Simulation summary

With r2SCAN, we obtain for Sc2MgRh5Si2 in P4/mbm a states at the Fermi level of 0.26 per eV per atom.
With r2SCAN, we obtain for Ga2 Mn1 Ti1 in P4/mmm a states at the Fermi level of 0.61 per eV per atom.
Calculations on C2 Sn1 Zr4 in Cmcm with r2SCAN yield a states at the Fermi level of 0.39 per eV per atom.
With r2SCAN, we obtain for Ba2 Ge1 Pt6 Sb1 in R3̄m a states at the Fermi level of 0.39 per eV per atom.
With r2SCAN+rVV10, we obtain for As1 Sc5 Te5 in C2/m a states at the Fermi level of 0.43 per eV per atom.
Calculations on Bi2 In1 Zr6 in P6̄2m with r2SCAN yield a states at the Fermi level of 0.34 per eV per atom.
With r2SCAN, we obtain for Ga2 Ir1 La8 in C2/m a states at the Fermi level of 0.83 per eV per atom.
Calculations on Ni4 Sn12 Y1 in Im3̄ with r2SCAN yield a states at the Fermi level of 0.36 per eV per atom.
With r2SCAN+U, we obtain for F1 Mo1 O2 in Cm a states at the Fermi level of 0.12 per eV per atom.
With r2SCAN, we obtain for Ga1 Mg1 Ni1 Pt1 in I4̄m2 a states at the Fermi level of 0.29 per eV per atom.
With r2SCAN, we obtain for As3 C3 Nb2 Ti4 in C2/c a states at the Fermi level of 0.39 per eV per atom.
Calculations on BaIr2GaGe in P4/nmm with r2SCAN yield a states at the Fermi level of 0.35 per eV per atom.
With r2SCAN, we obtain for Ga1 Lu6 Ni2 in Immm a states at the Fermi level of 0.70 per eV per atom.
Calculations on Cu1 In3 Pd2 Sc3 in P6̄2m with r2SCAN yield a states at the Fermi level of 0.47 per eV per atom.
Calculations on UCo2Ge2 in I4/mmm with r2SCAN yield a states at the Fermi level of 0.49 per eV per atom.
With r2SCAN, we obtain for Y3PdZn3 in Imm2 a states at the Fermi level of 0.77 per eV per atom.
With r2SCAN, we obtain for C3 Cr2 Lu2 in C2/m a states at the Fermi level of 0.35 per eV per atom.
With r2SCAN, we obtain for Ca2 In1 Sn3 in Cmmm a states at the Fermi level of 0.44 per eV per atom.
With r2SCAN, we obtain for ordered CuGe₀.₅Si₀.₅As₂ in I4̄ a states at the Fermi level of 0.52 per eV per atom.
Calculations on Sc11In9Ga4 in Cmmm with r2SCAN yield a states at the Fermi level of 0.40 per eV per atom.
With r2SCAN, we obtain for In2 Ir1 La6 in P6̄2m a states at the Fermi level of 1.09 per eV per atom.
Calculations on Al1 B2 Cr2 in P4/mbm with r2SCAN yield a states at the Fermi level of 0.42 per eV per atom.
With r2SCAN, we obtain for Al1 Tc2 in I4/mmm a states at the Fermi level of 0.57 per eV per atom.
With r2SCAN, we obtain for Ba1 Ge3 Ir1 in I4mm a states at the Fermi level of 0.34 per eV per atom.